crystal  symmetry  system  theory  local magnetic moment on Fe [μ_B]
NbSi₂  P6₂22  Feᵢ defect  optB86b-vdW on r2SCAN geometries  0